Relaxed structures from a DFT study of Cd on Al's site at the Al core of the 30° Shockley partial in AlP (F-43m)

They can include metastable forms and reference structures, such as a clean host or a free molecule. Learned potentials proposed many of the starting structures, and made any amorphous part.

The defect in the dipole's cell (Al287CdP288, net moment 1 μB), relaxed in r2SCAN:
576
Lattice="20.7067 -18.9869 0.9243 19.6401 18.9869 -0.847 0 0 15.4947" pbc="T T T"
P 12.067 9.083 -0.369
Al 14.32 9.871 -0.25
Al 27.74 9.872 -0.304
P 16.601 5.919 -0.201
P 23.321 5.913 -0.169
Al 18.841 6.705 -0.169
Al 25.548 6.702 -0.224
P 18.815 9.073 -0.183
P 25.519 9.07 -0.227
Al 21.051 9.86 -0.177
P 14.343 12.241 -0.23
Al 16.589 13.033 -0.153
Al 23.285 13.017 -0.173
Al 23.388 3.544 -0.114
Al 16.668 3.554 -0.135
P 21.055 12.23 -0.144
P 16.658 15.405 -0.066
P 23.312 15.389 -0.099
Al 14.694 0.403 0.037
Al 21.282 0.384 0.028
Al 18.904 16.201 -0.044
P 12.532 -0.445 0.126
Al 25.943 -2.771 0.212
P 30.397 -3.529 0.306
Al 12.556 -2.819 0.272
Al 10.359 -6.078 0.45
Al 30.506 -5.88 0.436
P 10.397 -3.753 0.454
P 8.101 -6.76 0.572
Al 5.884 -2.794 0.683
Cd 32.79 -2.77 0.774
P 5.933 -0.411 0.816
Al 3.775 0.427 0.922
P 39.81 -0.408 1.026
Al 37.587 0.39 1.087
P 33.07 -0.261 1.206
P 4.089 2.783 1.16
Al 6.364 3.553 1.224
P 6.421 5.923 1.323
Al 33.346 3.629 1.416
P 33.357 5.991 1.457
Al 8.683 6.688 1.497
Al 10.944 9.91 1.544
P 9.254 -0.592 1.613
P 11.03 2.714 1.606
P 31.093 2.979 1.61
P 13.216 5.917 1.644
Al 28.88 6.767 1.601
P 28.869 9.124 1.618
Al 13.27 3.548 1.719
P 26.672 5.931 1.709
Al 15.465 6.705 1.722
P 15.45 9.073 1.698
Al 24.402 9.857 1.718
P 24.398 12.226 1.748
P 17.797 2.757 1.823
P 24.508 2.756 1.828
Al 20.032 3.545 1.835
Al 26.722 3.56 1.76
P 19.966 5.914 1.775
Al 22.199 6.701 1.766
P 22.171 9.071 1.755
Al 17.692 9.865 1.752
P 17.709 12.237 1.785
Al 19.947 13.028 1.803
P 29.065 -0.402 1.919
Al 24.647 0.386 1.938
P 20.007 15.401 1.885
Al 22.24 16.204 1.864
P 15.721 -0.399 2.027
P 22.424 -0.409 1.968
Al 11.359 0.386 1.981
Al 17.944 0.393 1.98
Al 31.122 0.69 1.985
P 18.095 -16.215 2.127
Al 20.327 -15.418 2.089
P 20.324 -3.561 2.102
Al 15.851 -2.768 2.132
Al 22.559 -2.776 2.105
P 20.394 -13.044 2.166
Al 22.634 -12.256 2.174
Al 15.947 -12.228 2.225
P 22.655 -9.882 2.201
Al 18.177 -9.082 2.204
Al 24.9 -9.097 2.241
P 18.151 -6.713 2.187
P 24.889 -6.722 2.214
Al 20.386 -5.93 2.169
P 13.634 -3.57 2.231
P 27.073 -3.552 2.199
Al 29.329 -2.766 2.213
P 15.944 -9.861 2.25
Al 13.676 -5.942 2.269
Al 27.137 -5.929 2.275
Al 9.226 -2.897 2.304
P 29.411 -9.912 2.376
Al 11.469 -9.104 2.378
P 11.454 -6.743 2.41
P 31.671 -6.689 2.407
Al 6.981 -5.978 2.519
Al 33.944 -5.934 2.639
P 7.001 -3.613 2.57
Al 7.243 0.397 2.625
P 34.063 -3.603 2.812
Al 36.271 -2.802 2.833
P 2.75 -0.406 2.87
Al 0.537 0.402 2.924
P 36.475 -0.417 3.012
Al 34.284 0.431 3.092
P 7.545 2.717 3.145
P 34.419 2.807 3.334
Al 32.243 6.757 3.413
Al 9.826 3.463 3.479
P 9.82 5.856 3.461
P 29.99 6.054 3.541
P 12.067 9.079 3.504
Al 29.993 3.716 3.558
Al 12.065 6.694 3.559
Al 25.55 6.715 3.649
P 25.525 9.083 3.645
Al 14.324 9.855 3.632
Al 27.749 9.888 3.568
P 14.406 2.752 3.695
P 27.833 2.775 3.7
Al 16.657 3.541 3.742
P 16.596 5.91 3.673
P 23.325 5.918 3.702
Al 18.838 6.7 3.706
P 18.818 9.071 3.69
Al 21.055 9.862 3.696
P 14.349 12.22 3.657
P 21.069 12.236 3.728
Al 16.591 13.025 3.728
Al 23.302 13.029 3.7
Al 27.939 0.396 3.841
P 21.162 2.755 3.78
Al 23.385 3.549 3.757
P 16.681 15.397 3.837
P 23.362 15.407 3.772
Al 18.913 16.199 3.845
P 19.087 -0.406 3.91
P 25.735 -0.409 3.909
Al 14.538 0.394 3.931
Al 21.303 0.388 3.893
P 21.435 -16.211 4.021
Al 23.681 -15.414 4.029
Al 19.202 -2.773 4.031
P 12.278 -0.408 4.047
Al 17.003 -15.402 4.082
P 17.049 -13.029 4.149
P 23.753 -13.042 4.114
Al 19.282 -12.245 4.111
P 19.292 -9.872 4.139
Al 21.531 -9.089 4.134
P 21.511 -6.718 4.115
Al 17.033 -5.932 4.127
Al 23.753 -5.936 4.137
P 16.978 -3.564 4.064
P 23.686 -3.565 4.067
Al 25.924 -2.775 4.101
Al 26.003 -12.256 4.175
P 26.036 -9.879 4.19
Al 14.828 -9.087 4.199
P 14.806 -6.722 4.19
P 28.299 -6.699 4.236
P 30.579 -3.471 4.216
Al 12.492 -2.774 4.151
P 12.601 -9.877 4.286
Al 28.288 -9.087 4.288
Al 10.306 -5.916 4.331
Al 30.552 -5.87 4.316
P 10.258 -3.509 4.342
P 8.095 -6.734 4.445
Al 5.96 -2.791 4.551
Al 32.884 -2.781 4.647
P 6.229 -0.414 4.643
Al 3.961 0.395 4.768
P 39.755 -0.409 4.914
P 33.152 -0.412 5.013
Al 37.54 0.398 4.977
Al 31.091 0.655 4.951
P 4.122 2.765 5.025
Al 6.384 3.543 5.08
P 6.43 5.918 5.185
Al 33.353 3.644 5.287
P 33.356 5.999 5.339
Al 8.687 6.689 5.363
Al 10.947 9.901 5.418
P 10.985 2.684 5.506
P 31.124 2.928 5.452
P 13.204 5.897 5.522
Al 28.871 6.78 5.493
P 28.865 9.134 5.496
Al 13.246 3.522 5.603
Al 26.706 3.568 5.627
P 19.969 5.912 5.648
P 26.664 5.937 5.583
Al 15.459 6.687 5.599
Al 22.201 6.699 5.64
P 15.452 9.057 5.574
P 22.171 9.068 5.629
Al 17.695 9.855 5.626
Al 24.401 9.853 5.593
P 24.394 12.22 5.626
P 17.803 2.755 5.693
P 24.495 2.759 5.702
Al 20.036 3.544 5.708
P 17.717 12.227 5.657
Al 19.955 13.024 5.674
Al 22.255 16.208 5.726
P 15.738 -0.406 5.837
P 29.145 -0.372 5.77
Al 17.955 0.391 5.822
Al 24.613 0.39 5.827
P 20.026 15.397 5.758
P 22.4 -0.41 5.852
P 18.087 -16.213 6.007
Al 20.322 -15.414 5.967
P 20.391 -13.04 6.041
Al 22.631 -12.247 6.049
Al 20.384 -5.931 6.047
P 20.318 -3.562 5.983
Al 15.85 -2.774 5.987
Al 22.551 -2.777 5.985
Al 15.948 -12.228 6.101
P 15.943 -9.861 6.131
P 22.658 -9.874 6.074
Al 18.176 -9.083 6.082
Al 24.904 -9.089 6.117
P 18.149 -6.713 6.068
P 24.9 -6.714 6.087
Al 13.679 -5.948 6.126
P 13.634 -3.579 6.062
P 27.116 -3.54 6.059
Al 29.372 -2.733 6.093
Al 11.237 0.375 6.066
P 29.413 -9.909 6.247
Al 11.467 -9.109 6.221
P 11.456 -6.749 6.215
Al 27.15 -5.919 6.151
P 31.67 -6.696 6.29
Al 6.978 -5.989 6.406
Al 9.198 -2.891 6.406
Al 33.932 -5.933 6.498
P 6.98 -3.629 6.483
P 33.974 -3.553 6.618
Al 36.245 -2.78 6.687
P 2.776 -0.399 6.674
Al 7.12 0.419 6.715
Al 0.556 0.403 6.755
P 36.402 -0.401 6.9
Al 34.18 0.424 7.021
P 7.506 2.754 7.041
P 9.207 -0.583 7.085
P 34.39 2.792 7.206
P 9.813 5.871 7.336
Al 32.231 6.766 7.293
Al 9.803 3.483 7.367
Al 29.995 3.643 7.413
P 29.996 6.003 7.4
Al 12.063 6.696 7.433
P 12.068 9.081 7.379
Al 27.739 9.874 7.448
P 16.605 5.911 7.546
Al 25.546 6.704 7.53
P 25.518 9.072 7.523
Al 14.323 9.863 7.494
P 14.349 12.238 7.513
P 14.431 2.755 7.564
P 27.816 2.784 7.559
Al 16.67 3.548 7.613
Al 23.384 3.545 7.639
P 23.319 5.914 7.58
Al 18.844 6.7 7.58
P 18.821 9.068 7.565
Al 21.056 9.856 7.571
P 21.062 12.226 7.604
Al 16.598 13.027 7.593
Al 23.29 13.016 7.575
P 23.322 15.387 7.649
Al 27.968 0.421 7.673
P 21.158 2.752 7.659
P 16.667 15.401 7.682
Al 18.915 16.204 7.704
P 19.05 -0.403 7.791
P 25.758 -0.401 7.756
Al 14.695 0.402 7.785
Al 21.278 0.385 7.776
P 21.443 -16.211 7.887
Al 23.69 -15.415 7.89
P 16.956 -3.558 7.939
P 23.703 -3.562 7.933
Al 19.184 -2.77 7.905
P 12.533 -0.445 7.874
Al 16.984 -15.416 7.959
P 17.042 -13.04 8.025
P 23.756 -13.043 7.978
Al 19.276 -12.251 7.987
Al 26.008 -12.266 8.043
P 19.293 -9.878 8.013
Al 21.531 -9.091 8.009
P 21.515 -6.719 7.988
Al 17.02 -5.928 8.002
Al 23.757 -5.933 8.009
Al 12.556 -2.819 8.02
Al 25.946 -2.767 7.963
P 26.037 -9.886 8.062
Al 14.816 -9.083 8.075
P 14.789 -6.714 8.067
P 28.296 -6.706 8.112
P 30.559 -3.476 8.103
P 12.58 -9.855 8.162
Al 28.288 -9.094 8.163
Al 10.359 -6.077 8.197
Al 30.546 -5.874 8.199
P 10.397 -3.752 8.201
P 8.101 -6.758 8.321
Al 5.89 -2.794 8.431
Al 32.835 -2.727 8.535
P 5.936 -0.411 8.564
Al 3.777 0.428 8.67
P 39.797 -0.405 8.768
Al 37.57 0.392 8.83
P 32.996 -0.364 8.919
P 4.091 2.783 8.908
Al 6.365 3.553 8.971
P 6.421 5.925 9.071
Al 33.313 3.618 9.17
P 33.35 5.981 9.206
Al 8.683 6.688 9.244
P 31.085 2.919 9.326
Al 10.945 9.898 9.295
P 9.255 -0.593 9.361
P 11.03 2.714 9.353
P 13.216 5.914 9.392
Al 28.882 6.76 9.355
P 15.456 9.063 9.436
P 28.869 9.119 9.367
Al 13.27 3.546 9.466
Al 26.728 3.554 9.52
P 19.967 5.912 9.526
P 26.672 5.927 9.459
Al 15.468 6.696 9.466
Al 22.2 6.7 9.518
P 22.172 9.069 9.506
Al 17.696 9.861 9.497
Al 24.402 9.856 9.469
P 17.716 12.232 9.529
P 24.399 12.225 9.498
Al 19.953 13.025 9.548
P 29.003 -0.424 9.612
P 17.798 2.755 9.573
P 24.509 2.756 9.578
Al 20.033 3.544 9.587
P 20.018 15.399 9.627
Al 22.248 16.204 9.608
P 22.419 -0.409 9.716
Al 11.36 0.386 9.728
Al 17.945 0.392 9.731
Al 24.641 0.387 9.691
Al 20.324 -15.419 9.836
P 20.318 -3.563 9.846
Al 22.551 -2.777 9.847
P 15.722 -0.4 9.776
P 18.089 -16.218 9.875
P 20.39 -13.046 9.913
Al 22.632 -12.257 9.921
P 22.655 -9.884 9.947
P 18.149 -6.717 9.934
Al 20.383 -5.932 9.916
P 27.09 -3.562 9.933
Al 15.85 -2.768 9.88
Al 31.061 0.642 9.926
Al 15.939 -12.236 9.974
P 15.94 -9.868 9.997
Al 18.173 -9.086 9.951
Al 24.9 -9.098 9.989
P 24.89 -6.725 9.959
Al 13.675 -5.942 10.018
Al 27.137 -5.933 10.027
P 13.633 -3.571 9.979
Al 29.336 -2.746 9.976
P 29.41 -9.911 10.125
Al 11.466 -9.104 10.128
Al 9.227 -2.897 10.053
P 11.453 -6.743 10.159
P 31.67 -6.699 10.166
Al 6.982 -5.978 10.269
P 7.003 -3.613 10.32
Al 33.934 -5.942 10.365
P 33.985 -3.567 10.433
Al 7.244 0.396 10.373
Al 36.255 -2.789 10.551
P 2.746 -0.406 10.614
P 36.46 -0.416 10.75
Al 0.53 0.401 10.668
Al 34.239 0.36 10.855
P 7.545 2.717 10.892
P 34.391 2.757 11.067
Al 9.826 3.462 11.226
P 9.819 5.854 11.208
Al 32.237 6.753 11.161
Al 30.031 3.675 11.304
P 29.993 6.026 11.284
Al 12.064 6.69 11.307
P 12.067 9.073 11.253
Al 27.751 9.884 11.317
P 14.406 2.752 11.443
P 27.854 2.756 11.443
P 16.595 5.91 11.422
Al 25.554 6.711 11.4
P 18.817 9.072 11.438
P 25.526 9.08 11.395
Al 14.325 9.849 11.359
Al 21.054 9.863 11.445
P 14.352 12.211 11.371
Al 23.301 13.03 11.448
P 21.165 2.753 11.531
Al 16.656 3.542 11.491
Al 23.391 3.545 11.51
P 23.327 5.916 11.452
Al 18.838 6.701 11.455
P 21.068 12.236 11.477
Al 16.591 13.025 11.466
P 16.674 15.398 11.549
P 23.361 15.407 11.52
Al 21.309 0.386 11.647
Al 27.96 0.368 11.586
Al 18.907 16.199 11.572
P 19.09 -0.406 11.661
P 25.737 -0.411 11.653
Al 14.539 0.393 11.679
P 21.433 -16.212 11.766
Al 16.974 -15.425 11.827
Al 23.68 -15.415 11.775
P 16.978 -3.564 11.811
P 23.677 -3.571 11.801
Al 19.202 -2.773 11.778
Al 25.912 -2.776 11.829
P 12.279 -0.409 11.795
P 17.038 -13.046 11.895
P 23.752 -13.043 11.86
Al 19.272 -12.255 11.858
Al 26.002 -12.258 11.923
P 19.287 -9.881 11.885
P 26.034 -9.881 11.938
Al 14.827 -9.09 11.946
Al 21.525 -9.095 11.88
P 14.806 -6.724 11.937
P 21.506 -6.723 11.86
Al 17.032 -5.933 11.874
Al 23.748 -5.941 11.882
Al 12.492 -2.774 11.9
P 12.6 -9.879 12.032
Al 28.287 -9.09 12.039
P 28.298 -6.703 11.985
P 30.57 -3.462 11.968
Al 10.306 -5.916 12.08
Al 30.548 -5.863 12.074
P 10.259 -3.509 12.091
P 8.095 -6.736 12.194
Al 5.959 -2.791 12.3
Al 32.886 -2.773 12.386
P 6.226 -0.414 12.389
Al 3.958 0.394 12.514
Al 31.128 0.629 12.528
P 39.749 -0.41 12.655
Al 37.531 0.391 12.728
P 33.194 -0.436 12.827
P 4.119 2.763 12.771
Al 6.382 3.54 12.827
P 6.428 5.914 12.932
Al 33.34 3.632 13.025
P 33.358 5.992 13.078
Al 8.685 6.685 13.11
P 31.134 2.893 13.217
Al 28.879 6.768 13.232
P 28.868 9.125 13.241
Al 10.942 9.902 13.165
P 10.985 2.684 13.254
P 13.203 5.898 13.27
P 26.672 5.927 13.329
Al 15.456 6.695 13.344
P 15.445 9.066 13.317
Al 24.4 9.853 13.34
P 17.803 2.757 13.442
Al 13.246 3.523 13.351
Al 26.727 3.554 13.367
P 19.968 5.913 13.396
Al 22.201 6.7 13.387
P 22.17 9.068 13.378
Al 17.689 9.861 13.371
P 17.709 12.233 13.403
P 24.392 12.22 13.374
Al 19.948 13.027 13.42
P 29.179 -0.368 13.516
P 24.509 2.754 13.451
Al 20.037 3.545 13.456
P 20.012 15.401 13.497
Al 22.244 16.208 13.471
P 15.739 -0.406 13.586
P 22.414 -0.41 13.605
Al 17.956 0.392 13.571
Al 24.635 0.384 13.58
P 18.081 -16.218 13.747
Al 20.315 -15.418 13.71
P 20.321 -3.562 13.729
Al 15.852 -2.773 13.736
Al 22.555 -2.778 13.729
P 20.387 -13.044 13.787
Al 22.626 -12.251 13.795
Al 15.946 -12.23 13.847
P 22.652 -9.879 13.82
Al 18.175 -9.083 13.828
P 18.149 -6.714 13.814
P 24.889 -6.722 13.831
Al 20.384 -5.932 13.793
P 13.636 -3.579 13.81
P 27.07 -3.55 13.782
Al 29.313 -2.731 13.827
Al 11.236 0.376 13.813
P 15.943 -9.863 13.877
Al 24.898 -9.095 13.863
Al 13.679 -5.948 13.873
Al 27.136 -5.926 13.896
P 29.409 -9.916 13.995
Al 11.468 -9.11 13.968
P 11.457 -6.75 13.963
P 31.669 -6.702 14.037
Al 6.977 -5.99 14.153
Al 33.945 -5.954 14.22
P 6.978 -3.629 14.231
P 34.039 -3.628 14.232
Al 9.197 -2.891 14.154
Al 36.239 -2.796 14.412
P 2.773 -0.399 14.42
Al 0.552 0.399 14.499
Al 7.118 0.419 14.462
P 36.428 -0.414 14.662
P 9.206 -0.583 14.832
Al 34.222 0.443 14.779
P 7.505 2.753 14.788
P 34.411 2.815 14.939
Al 32.238 6.764 15.032
Al 9.802 3.483 15.114
Al 30.009 3.644 15.144
P 9.812 5.87 15.084
P 30.002 6.004 15.149
Al 12.061 6.699 15.181
P 14.43 2.756 15.312
P 27.831 2.781 15.313
Al 28.016 0.418 15.415
P 21.16 2.752 15.405
P 19.054 -0.402 15.539
P 25.794 -0.401 15.517
P 21.438 -16.214 15.631
Al 23.685 -15.42 15.636
Al 16.996 -15.404 15.703
P 23.751 -13.049 15.725
Al 19.281 -12.246 15.734
P 21.515 -6.718 15.735
Al 17.022 -5.927 15.749
P 16.96 -3.557 15.687
P 23.7 -3.561 15.681
Al 19.189 -2.77 15.653
P 17.049 -13.031 15.771
Al 26.002 -12.275 15.79
P 19.295 -9.874 15.76
P 26.024 -9.9 15.809
Al 14.818 -9.082 15.82
Al 21.532 -9.089 15.756
P 14.791 -6.713 15.814
Al 23.757 -5.933 15.756
P 12.583 -9.855 15.907
Al 28.273 -9.111 15.91
P 28.269 -6.736 15.855
